Mg2Ti3O8 in P63mc, #186, Nb_Ti
functional: HSE06
remark: further charges may be stable
charge-state transition level (0/1+) referenced to the VBM: 3.71 eV
charge-state transition level (0/1+) under the CBM: 0.68 eV

PbSe2 in Pa-3, #205, hole trapped by its own lattice distortion
functional: r2SCAN+rVV10
remark: no self-trapped carrier was found
EST: 0.00 eV

Si, nearest-neighbor Cl_i–Sb_Si pair
functional: r2SCAN
remark: Sb_Si–Cl_i(+2) is lower with its parts further apart
metastable charge-state transition level (1+/2+) referenced to the VBM: 0.42 eV

orthorhombic perovskite SrHfO3 in Pnma, #62, neutral V_Sr, Sr-rich
functional: r2SCAN
formation energy: 9.84 eV

Tb3WO6(BO3) in P63, Mg on Tb's site
functional: r2SCAN with HSE06 band edges
remark: further charges may be stable; 4f levels left out
charge-state transition level (0/1+) referenced to the VBM: 1.04 eV
charge-state transition level (0/1+) under the CBM: 3.82 eV
charge-state transition level (1-/0) referenced to the VBM: 1.22 eV
charge-state transition level (1-/0) under the CBM: 3.64 eV

CuInGeSe4 in I-4, #82, N_Se, in the growth that favours it most
functional: r2SCAN+rVV10 with HSE06 band edges
defect formation enthalpy with the Fermi energy at midgap: 2.90 eV

In4Sn3O12 in P1, (20-1) surface, ending in O over O and O, from the bulk band edges
functional: r2SCAN
electron affinity (EA): 5.50 eV

Gd2Ge2O7 (010) in C2/m, #12, Gd-terminated, with 2 O beneath, from the bulk band edges
functional: r2SCAN
electron affinity (EA): 1.09 eV